Computed values

PBEsol predicts that anti-Ruddlesden-Popper Ca4Sb2O has an electron effective mass m* of 0.20 m_e.
PBEsol predicts that Pb3HfTi2O9 (Pm, no. 6) (remark: doubtful) has an orientationally averaged effective hole mass (harmonic average) of 0.501 m_e.
GLLB-SC predicts that ScCu2InO4 (C2/m, no. 12) (-1.5% uniaxial strain along [001]) has a calculated electronic band gap of 2.71 eV.
LAK gives RuBiO3 (Pm-3m, no. 221) an electronic DOS in a window of about ±0.2 eV centered on the Fermi energy of 0.570 states/eV per atom, a degree of spin polarisation around E_F of -81.59 % and a maximum local spin moment of 0.865 μ_B.
r2SCAN predicts that LaNbO4 (Cmmm, no. 65) (on the lattice of YNbO4) has an orientationally averaged effective hole mass (harmonic average) of 1.183 m_e.
PBE+D3(BJ) predicts that BiSbTe3 (R3m, no. 160) (+2.25% uniaxial strain along [1-100]) has an atomic volume of 32.6 Å^3/atom.
RPBE gives a sheet of ordered Cd0.5Mg0.5Cl2 (+1.6% biaxial strain in its plane) a calculated electronic band gap of 4.16 eV.
r2SCAN0 predicts that CsPb2Cl5 (I4/mcm) (at 3 GPa) has a calculated min. direct gap of 5.894 eV.